| formula | case | method | remark | net Ir growth per cycle (100 °C) [atoms/nm²] |
|---|---|---|---|---|
| thermal ALD of Ir on Ir(111) from Ir(CH2CHCH2)(CO)3, then chd | doses: 10 Pa for 2 s then 100 Pa for 10 s, with 5 s purges, chd: 1,3-cyclohexadiene | a mean-field microkinetic model on r²SCAN+rVV10//rev-vdW-DF2 (worse than guessing on published processes) | this model missed its lab check; the model has no sink for the precursor's carbon, so any that stays limits growth; no growth of Ir; that may be false, as this functional puts deposition too far uphill | 0.10 |